Simulation summary

According to GGA-PBEsol, orthorhombic MgHfTiAg intermetallic in No. 35 has a bulk modulus of 88 GPa.
At the r²SCAN+SOC level, a neutral W-on-Nb antisite in TaNbW2C3 in R3m (28-atom cell, from the pure elements) (remark: doubtful: it includes the strain energy of another functional's geometry) shows a defect formation energy of 1.10 eV.
According to HSE, a neutral Al vacancy (VAl) in orthorhombic Pt2CuAl intermetallic in No. 47 (32-site supercell) has a density of states within about 0.4 eV of the Fermi level of 0.236 states/eV per atom.
According to GGA-PBEsol, trigonal Sc6Sn2O (scandium tin oxide) in No. 164 has an energy of formation of -1.15 eV per atom.